First-principles data

HSE06@PBE run on GeS, sheet finished: computed minimum direct energy gap = 1.994 eV
GLLB-SC run on monoclinic YScGaN3 (Cm, #8), ε_biax = +4.5% in the (001) plane finished: computed minimum direct energy gap = 2.285 eV
HSE run on In2SeS, 2D form finished: computed minimum direct energy gap = 2.806 eV
GW (G0W0 from PBE) run on CdZnSi2O6 (R3) finished: computed minimum direct energy gap = 5.122 eV